Computed values

At the a collision-limit estimate on ωB97M-V//PBE0-D3(BJ) level, the gas-phase reaction Ru(hfac)2(CO)2 → Ru(hfac)(CO)2 + hfac (hfac: hexafluoroacetylacetonato) (remark: not checked against measurements) shows an upper-limit estimate of log10(k<sub>∞</sub> / s⁻¹) at T = 200 °C of -14.9, an upper-limit estimate of log10(k<sub>∞</sub> / s⁻¹) at T = 300 °C of -8.4 and an upper-limit estimate of log10(k<sub>∞</sub> / s⁻¹) at T = 400 °C of -3.8.

According to a collision-limit estimate on r²SCAN-D4//PBE0-D3(BJ), the gas-phase reaction SnH2Me2 → SnHMe2 + H (remark: not checked against measurements) has an upper-limit estimate of log10(k<sub>∞</sub> / s⁻¹) at T = 200 °C of -16.9, an upper-limit estimate of log10(k<sub>∞</sub> / s⁻¹) at T = 300 °C of -11.0 and an upper-limit estimate of log10(k<sub>∞</sub> / s⁻¹) at T = 400 °C of -6.9.

According to a collision-limit estimate on PBE0-D3(BJ), the gas-phase reaction Co(mmp)2 → Co(mmp) + mmp (mmp: 1-methoxy-2-methyl-2-propoxo) (remark: not checked against measurements; a ground state's spin is unsure) has an upper-limit estimate of log10(k<sub>∞</sub> / s⁻¹) at T = 200 °C of -26.9, an upper-limit estimate of log10(k<sub>∞</sub> / s⁻¹) at T = 300 °C of -18.5 and an upper-limit estimate of log10(k<sub>∞</sub> / s⁻¹) at T = 400 °C of -12.6.

According to a collision-limit estimate on r²SCAN-D4//PBE0-D3(BJ), the gas-phase reaction InMe2(Me-amd) → InMe(Me-amd) + Me (Me-amd: N,N'-dimethylacetamidinato) (remark: not checked against measurements) has an upper-limit estimate of log10(k<sub>∞</sub> / s⁻¹) at T = 200 °C of -8.6, an upper-limit estimate of log10(k<sub>∞</sub> / s⁻¹) at T = 300 °C of -3.9 and an upper-limit estimate of log10(k<sub>∞</sub> / s⁻¹) at T = 400 °C of -0.5.

According to a collision-limit estimate on PBE0-D3(BJ), the gas-phase reaction SnCl2(AsH3) → SnCl2 + AsH3 (remark: not checked against measurements) has an upper-limit estimate of log10(k<sub>∞</sub> / s⁻¹) at T = 200 °C of 12.2 and an upper-limit estimate of log10(k<sub>∞</sub> / s⁻¹) at T = 300 °C of 13.0.

According to a collision-limit estimate on ωB97M-V//PBE0-D3(BJ), the gas-phase reaction AlCl2(NMe2) → AlCl(NMe2) + Cl (remark: not checked against measurements) has an upper-limit estimate of log10(k<sub>∞</sub> / s⁻¹) at T = 200 °C of -38.5, an upper-limit estimate of log10(k<sub>∞</sub> / s⁻¹) at T = 300 °C of -28.8 and an upper-limit estimate of log10(k<sub>∞</sub> / s⁻¹) at T = 400 °C of -22.0.

According to a collision-limit estimate on PBE0-D3(BJ), the gas-phase reaction NiCp(allyl) → Ni(allyl) + Cp (remark: not checked against measurements) has an upper-limit estimate of log10(k<sub>∞</sub> / s⁻¹) at T = 200 °C of -19.9, an upper-limit estimate of log10(k<sub>∞</sub> / s⁻¹) at T = 300 °C of -12.8 and an upper-limit estimate of log10(k<sub>∞</sub> / s⁻¹) at T = 400 °C of -7.9.

At the a collision-limit estimate on ωB97M(2)//PBE0-D3(BJ) level, the gas-phase reaction Mo(CO)5(PH3) → Mo(CO)5 + PH3 (remark: not checked against measurements) shows an upper-limit estimate of log10(k<sub>∞</sub> / s⁻¹) at T = 200 °C of 0.1, an upper-limit estimate of log10(k<sub>∞</sub> / s⁻¹) at T = 300 °C of 2.9 and an upper-limit estimate of log10(k<sub>∞</sub> / s⁻¹) at T = 400 °C of 5.0.

According to a collision-limit estimate on ωB97M-V//PBE0-D3(BJ), the gas-phase reaction MgF → Mg + F (remark: not checked against measurements) has an upper-limit estimate of log10(k<sub>∞</sub> / s⁻¹) at T = 200 °C of -31.2, an upper-limit estimate of log10(k<sub>∞</sub> / s⁻¹) at T = 300 °C of -23.2 and an upper-limit estimate of log10(k<sub>∞</sub> / s⁻¹) at T = 400 °C of -17.6.

At the a collision-limit estimate on ωB97M(2)//PBE0-D3(BJ) level, the gas-phase reaction MoO2F2 → MoOF2 + O (remark: not checked against measurements) shows an upper-limit estimate of log10(k<sub>∞</sub> / s⁻¹) at T = 200 °C of -51.5, an upper-limit estimate of log10(k<sub>∞</sub> / s⁻¹) at T = 300 °C of -39.4 and an upper-limit estimate of log10(k<sub>∞</sub> / s⁻¹) at T = 400 °C of -30.8.

At the a collision-limit estimate on ωB97M-V//PBE0-D3(BJ) level, the gas-phase reaction Hf(GeH3)(NMe2)3 → Hf(NMe2)3 + GeH3 (remark: not checked against measurements) shows an upper-limit estimate of log10(k<sub>∞</sub> / s⁻¹) at T = 200 °C of -14.8, an upper-limit estimate of log10(k<sub>∞</sub> / s⁻¹) at T = 300 °C of -9.0 and an upper-limit estimate of log10(k<sub>∞</sub> / s⁻¹) at T = 400 °C of -4.9.

According to a collision-limit estimate on PBE0-D3(BJ), the gas-phase reaction ZrCl(OiPr)3 → ZrCl(OiPr)2 + OiPr (remark: not checked against measurements) has an upper-limit estimate of log10(k<sub>∞</sub> / s⁻¹) at T = 200 °C of -31.7, an upper-limit estimate of log10(k<sub>∞</sub> / s⁻¹) at T = 300 °C of -22.6 and an upper-limit estimate of log10(k<sub>∞</sub> / s⁻¹) at T = 400 °C of -16.2.

At the a collision-limit estimate on PBE0-D3(BJ) level, the gas-phase reaction VBr4 → VBr3 + Br (remark: not checked against measurements) shows an upper-limit estimate of log10(k<sub>∞</sub> / s⁻¹) at T = 200 °C of -8.3, an upper-limit estimate of log10(k<sub>∞</sub> / s⁻¹) at T = 300 °C of -3.8 and an upper-limit estimate of log10(k<sub>∞</sub> / s⁻¹) at T = 400 °C of -0.7.

According to a collision-limit estimate on ωB97M-V//PBE0-D3(BJ), the gas-phase reaction Zr(hmds)(OMe)3 → Zr(OMe)3 + hmds (hmds: bis(trimethylsilyl)amido) (remark: not checked against measurements) has an upper-limit estimate of log10(k<sub>∞</sub> / s⁻¹) at T = 200 °C of -28.2, an upper-limit estimate of log10(k<sub>∞</sub> / s⁻¹) at T = 300 °C of -19.5 and an upper-limit estimate of log10(k<sub>∞</sub> / s⁻¹) at T = 400 °C of -13.4.

According to a collision-limit estimate on CCSD(T)//PBE0-D3(BJ), the gas-phase reaction AlMe2I → AlMe2 + I (remark: not checked against measurements) has an upper-limit estimate of log10(k<sub>∞</sub> / s⁻¹) at T = 200 °C of -24.0, an upper-limit estimate of log10(k<sub>∞</sub> / s⁻¹) at T = 300 °C of -17.0 and an upper-limit estimate of log10(k<sub>∞</sub> / s⁻¹) at T = 400 °C of -12.1.

According to a collision-limit estimate on ωB97M(2)//PBE0-D3(BJ), the gas-phase reaction AlH2(NEtMe) → AlH(NEtMe) + H (remark: not checked against measurements) has an upper-limit estimate of log10(k<sub>∞</sub> / s⁻¹) at T = 200 °C of -23.6, an upper-limit estimate of log10(k<sub>∞</sub> / s⁻¹) at T = 300 °C of -16.6 and an upper-limit estimate of log10(k<sub>∞</sub> / s⁻¹) at T = 400 °C of -11.7.

At the a collision-limit estimate on ωB97M-V//PBE0-D3(BJ) level, the gas-phase reaction LaI2 → LaI + I (remark: not checked against measurements; spin-contaminated; a ground state's spin is unsure) shows an upper-limit estimate of log10(k<sub>∞</sub> / s⁻¹) at T = 200 °C of -24.3, an upper-limit estimate of log10(k<sub>∞</sub> / s⁻¹) at T = 300 °C of -17.4 and an upper-limit estimate of log10(k<sub>∞</sub> / s⁻¹) at T = 400 °C of -12.6.

According to a collision-limit estimate on ωB97M(2)//PBE0-D3(BJ), the gas-phase reaction HfCp(NMe2)3 → HfCp(NMe2)2 + NMe2 (remark: not checked against measurements) has an upper-limit estimate of log10(k<sub>∞</sub> / s⁻¹) at T = 200 °C of -22.1, an upper-limit estimate of log10(k<sub>∞</sub> / s⁻¹) at T = 300 °C of -14.7 and an upper-limit estimate of log10(k<sub>∞</sub> / s⁻¹) at T = 400 °C of -9.6.

According to a collision-limit estimate on PBE0-D3(BJ), the gas-phase reaction InCl2(NMe2) → InCl(NMe2) + Cl (remark: not checked against measurements) has an upper-limit estimate of log10(k<sub>∞</sub> / s⁻¹) at T = 200 °C of -20.8, an upper-limit estimate of log10(k<sub>∞</sub> / s⁻¹) at T = 300 °C of -14.0 and an upper-limit estimate of log10(k<sub>∞</sub> / s⁻¹) at T = 400 °C of -9.2.

According to a collision-limit estimate on ωB97M(2)//PBE0-D3(BJ), the gas-phase reaction TaF3Cl2 → TaF3Cl + Cl (remark: not checked against measurements) has an upper-limit estimate of log10(k<sub>∞</sub> / s⁻¹) at T = 200 °C of -27.1, an upper-limit estimate of log10(k<sub>∞</sub> / s⁻¹) at T = 300 °C of -19.3 and an upper-limit estimate of log10(k<sub>∞</sub> / s⁻¹) at T = 400 °C of -13.8.

According to a collision-limit estimate on PBE0-D3(BJ), the gas-phase reaction SnCl(OH)3 → Sn(OH)3 + Cl (remark: not checked against measurements) has an upper-limit estimate of log10(k<sub>∞</sub> / s⁻¹) at T = 200 °C of -23.1, an upper-limit estimate of log10(k<sub>∞</sub> / s⁻¹) at T = 300 °C of -16.2 and an upper-limit estimate of log10(k<sub>∞</sub> / s⁻¹) at T = 400 °C of -11.4.

At the a collision-limit estimate on ωB97M(2)//PBE0-D3(BJ) level, the gas-phase reaction SnH3(NHtBu) → SnH3 + NHtBu (remark: not checked against measurements) shows an upper-limit estimate of log10(k<sub>∞</sub> / s⁻¹) at T = 200 °C of -13.3, an upper-limit estimate of log10(k<sub>∞</sub> / s⁻¹) at T = 300 °C of -7.7 and an upper-limit estimate of log10(k<sub>∞</sub> / s⁻¹) at T = 400 °C of -3.8.

According to a collision-limit estimate on CCSD(T)//PBE0-D3(BJ), the gas-phase reaction Fe(PF3)3 → Fe(PF3)2 + PF3 (remark: not checked against measurements; the program warned about an electronic state) has an upper-limit estimate of log10(k<sub>∞</sub> / s⁻¹) at T = 200 °C of 0.9, an upper-limit estimate of log10(k<sub>∞</sub> / s⁻¹) at T = 300 °C of 4.1 and an upper-limit estimate of log10(k<sub>∞</sub> / s⁻¹) at T = 400 °C of 6.4.

According to a collision-limit estimate on ωB97M-V//PBE0-D3(BJ), the gas-phase reaction NbF5(OH2) → NbF5 + H2O (remark: not checked against measurements) has an upper-limit estimate of log10(k<sub>∞</sub> / s⁻¹) at T = 200 °C of 7.8, an upper-limit estimate of log10(k<sub>∞</sub> / s⁻¹) at T = 300 °C of 9.3 and an upper-limit estimate of log10(k<sub>∞</sub> / s⁻¹) at T = 400 °C of 10.3.